| Compound | Space group | System | Method | Remark | Result |
|---|---|---|---|---|---|
| NbMoCN | P3m1 | neutral Nb vacancy, 36-atom cell, from the pure elements | MACE-MPA-0 (machine-learned potential) | - | ΔE_f 2.28 eV |
| Ga3AsN2 (110) surface | Cmc21, #36 | 10.3 Å thin film | WC | doubtful: it includes the strain energy of another functional's geometry | γ_surf 0.96 J/m2 |
| BiSbSeTe2 | R3m, #160 | atomically thin sheet, 2-layer-thick film | PBE+D3(BJ) | - | calculated smallest direct gap 0.492 eV |
| SnGe2S3 (11-20) surface | P3m1, #156 | 7.7 Å thin film | DFT-PBEsol | - | ionization potential (IP) 4.74 eV |
| Cd4Hg2SSe5 | Cm, #8 | V_Cd⁰ center (site 1 of 4), supercell size: 36 atoms | DFT-r2SCAN | - | average outward displacement of the defect's nearest neighbors -0.216 Å; largest displacement of a host atom 0.273 Å |
| TaSTe | R3m, #160 | atomically thin sheet, 1-layer slab | PBE+D3(BJ) | - | average DOS within approximately ±0.2 eV of the Fermi level 0.777 states/eV per atom |
| AuGa8Sb | C2, #5 | Sb_Ga⁰ center (7-fold site), supercell size: 30 atoms | DFT-PBE | - | average outward displacement of the defect's nearest neighbors 0.150 Å; largest displacement of a host atom 0.409 Å |
| Ga2BSbAs2 | P3m1 | (11-20) surface, 7.8 Å film | HSEsol | - | ionization potential (IP) 5.32 eV |